We ran AFQMC on the volume (with the RPA's size correction) on Ba3H2Si2O6 in R-3m and found that its volume by AFQMC is 15.14 Å³ per atom, its correction by AFQMC to the volume is 0.6 % and its bulk modulus by AFQMC is 75 GPa. We ran AFQMC on the volume (with the RPA's size correction) on SnNaP in P6$_3$mc and found that its volume by AFQMC is 25.19 Å³ per atom, its correction by AFQMC to the volume is 0.2 % and its bulk modulus by AFQMC is 33 GPa.